PBEsol (partly with r²SCAN force constants) + T-matrix and Boltzmann transport run on C (Fd-3m), Pd on C's site, charge +1, 1 unpaired electron, no free-carrier scattering (remark: the same calculation in r2SCAN missed its lab check on dopants that give free carriers; leaves out scattering by the defect's spin or reorientation; rough, as it's largely extrapolated to long waves; rough, as its spin state depends on the k-points) finished: lattice thermal conductivity κL (300 K, 1e21 defects/cm³) = 71.3 W m-1 K-1
r²SCAN+rVV10 run on clean (110) facet of W, reaction Hf(NMe2)4 → C8H23HfN4* + H* (by C-H scission; Hf(NMe2)4 = tetrakis(dimethylamido)hafnium) at a full inhibitor layer of methanesulfonic acid (bound by MeSO3H → CH3SO3* + ½ H2; 6.1 per nm²), surface cell area 1.48 nm² (remark: an inhibitor lifts off the surface, over an unknown barrier; an unconfirmed saddle; includes a rearrangement of the surface; the inhibitors move aside, over an unknown barrier) finished: reacting C–H bond distance at the saddle point = 1.61 Å, reacting H–W bond distance at the saddle point = 2.00 Å, reacting C–W bond distance at the saddle point = 3.59 Å
rev-vdW-DF2 run on the reaction CH3CHCH2* → CH3CHCH* + H* on Al-terminated RuAl(100) (remark: this method missed its lab check) finished: forward activation barrier from the adsorbed reactant = 1.16 eV, TS energy vs. gas-phase reactant = 0.29 eV
r2SCAN meta-GGA run on hexagonal silicon carbide (P63mc, #186), Si vacancy at the Si core of the Frank partial of vacancy type, 4H polytype, b = 1/4[0001], ξ along ⟨11-20⟩, faulted (0001) plane, lowest-energy core among those searched, 12.3 Å line length per defect (remark: not checked against measurements; a neighbour fills the vacancy at the core or in the bulk) finished: ε(-2/-3) − E_VBM in the bulk = 2.33 eV
scalar-relativistic Hartree-Fock run on an isolated pair of neutral Ne and Hf atoms, lowest electronic state found, head-on collision, by centre-of-mass energy (remark: not checked against measurements; lacks spin-orbit coupling, which matters here) finished: distance of closest approach at 1 eV = 2.202 Å, distance of closest approach at 3 eV = 1.814 Å, distance of closest approach at 10 eV = 1.492 Å, distance of closest approach at 30 eV = 1.228 Å, distance of closest approach at 100 eV = 0.941 Å, distance of closest approach at 300 eV = 0.715 Å
r2SCAN meta-GGA run on interstitially incorporated Ru in amorphous Y2Si2O7, net charge 0, mean of the cells (remark: not checked against measurements; a learned potential made the glass; a saddle is unconfirmed) finished: migration barrier over 10 Å from the lowest-energy site = 2.68 eV
PBE0-D3(BJ)//ωB97X-D3(BJ) run on gas-phase dissociative ionization e⁻ + BMe(NMe2)2 → B(NMe2)2⁺ + CH3 + 2 e⁻ (remark: not checked against measurements) finished: thermochemical threshold at 0 K = 9.15 eV
r²SCAN+rVV10 run on polar o-phase (Pca21) Hf0.5Zr0.5O2 (001) film with 6 layers of metal ions and vacuum on both sides, polar axis c, Hf and Zr in alternate planes, 1×2 cell, with 2 × (OH⁻ added on the positive face and H⁺ added on the negative face), doped with 1 Ti for Hf per 53 Å² cell, dopants in the middle layers (remark: not checked against measurements; sensitive to the arrangement of H; its sign can depend on which middle layer the dopants took) finished: change in E_vac(positive polar face) − E_vac(negative polar face) due to doping = 0.13 eV
RPBE-D3//r²SCAN+rVV10 run on HfF4 on am-Al2O3 with a surface OH concentration of 7.2×10¹⁴ cm⁻², intact molecule, surface coverage 0.90 nm^-2 (remark: not checked against measurements; one small patch, and a learned potential made the glass; the surface is metastable, as it has a lower form; a bond of the surface opens) finished: ΔE_ads (negative means binding) = -2.01 eV
CCSD(T)//ωB97X-D3(BJ) run on gas-phase electron-impact dissociative ionization e + TiF2Cl → TiF2⁺ + Cl + 2e (remark: not checked against measurements) finished: thermochemical threshold at 0 K = 12.76 eV
TASK on r²SCAN geometries run on GaAs (F-43m), intrinsic stacking fault on (111), under 3% tensile strain along the plane's normal, counting the work against that constant stress, repeated every 47 Å (remark: not checked against measurements; a shift away from the gap comes only from the repetition) finished: calculated decrease in band gap = 0.009 eV, valence band maximum relative to that of the perfect crystal = 0.016 eV, CBM shift relative to the perfect crystal = 0.007 eV
r²SCAN+rVV10 run on freestanding HfO2 membrane with (-101) faces and 8 cation layers, derived from the monoclinic P21/c polymorph, 3 added O (peroxo) per side per 35 Å² cell (remark: not checked against measurements; rough) finished: triplet–singlet energy difference (positive when the singlet is lower) = 3.9 eV
RPBE//rev-vdW-DF2 run on the reaction CNC(CH3)NC* + O* → CNC(CH2)NC* + OH* on Ru(0001) (remark: not checked against measurements) finished: surface reaction energy ΔE, each adsorbate in its own cell = 1.36 eV
ωB97M-V//ωB97X-D3(BJ) run on homogeneous gas reaction in which SiCl4 and AlH(CH3)2 swap ligands to yield SiHCl3 and Al(CH3)2Cl finished: Eckart κ(T) for the highest transition state at T = 100 °C = 0.90, Eckart κ(T) for the highest transition state at T = 200 °C = 0.92, Eckart κ(T) for the highest transition state at T = 300 °C = 0.93, Eckart κ(T) for the highest transition state at T = 400 °C = 0.94
r²SCAN-D4//ωB97X-D3(BJ) run on reactant adduct in the vapor-phase protolysis step Rh(CH2CHCH2)3 + HCOOH → Rh(CH2CHCH2)2(HCOO) + CH3CHCH2, singlet state (remark: not checked against measurements) finished: 298 K enthalpy referenced to the isolated reactants = -31.3 kJ mol⁻¹
scalar-relativistic r²SCAN run on isolated neutral Sc–Pd atom pair, lowest-energy electronic solution found, head-on encounter, energy as ECM (remark: not checked against measurements) finished: distance of closest approach at 1 eV = 1.647 Å, distance of closest approach at 3 eV = 1.581 Å, distance of closest approach at 10 eV = 1.444 Å, distance of closest approach at 30 eV = 1.261 Å, distance of closest approach at 100 eV = 1.022 Å, distance of closest approach at 300 eV = 0.806 Å